DFT results

With r2SCAN, we obtain for ZrAg2Al5 [P4mm] a magnetic moment per atom of 0.00 Bohr magnetons per atom.